Zr2AgSe4 (I4_1/amd, no. 141) by DFT (LDA) => near-Fermi-level density of states (DOS, window half-width ≈ 0.4 eV) 0.452 states/eV per atom
Ca2Rh4Sn3Sb (C222, no. 21) by optB88-vdW => near-Fermi-level density of states (DOS, window half-width ≈ 0.4 eV) 0.532 states/eV per atom
ZrCuSn (P-6m2, no. 187) by PET-MAD-S 1.6 (machine-learned potential) => frequency of the lowest Γ-point optical mode (negative values denote imaginary frequencies) 66.84 cm-1
InGa5N5Sb (P3m1, no. 156), P_N defect (site 3 of 5), sublattice concentration 1/15 by DFT-PBEsol => near-Fermi-level density of states (DOS, window half-width ≈ 0.4 eV) 0.121 states/eV per atom
Mg2Y2Cu (Ibam, no. 72), (100) facet, 6.4 Å thick by PET-OMat-S (machine-learned potential) => surface energy 1.02 J m-2
MnFeCoNi (I-4m2), (100) surface, 5.2 Å film by DFT-HSE06 (remark: doubtful: it includes the strain energy of another functional's geometry) => surface energy 0.76 J m-2
Ca2RhPt3Si4 (C222), As substituting for Si (site 3 of 3), 1 in 12 by optPBE-vdW (remark: doubtful: it includes the strain energy of another functional's geometry) => substitutional energy 0.48 eV
TiW2AgAl5 (Fmm2, no. 42), (010) facet, 6.7 Å thick by r²SCAN+rVV10 (remark: doubtful: it includes the strain energy of another functional's geometry) => surface energy 2.06 J m-2